When neutral aluminum on the gallium site (site 1 of 3) in Y₂Pd₃Ga₄Al intermetallic in P4̄m2 (30-atom simulation cell) is calculated with MS-B86bl, the density of states N(E) averaged over approximately E_F ± 0.4 eV is 0.484 states/eV per atom.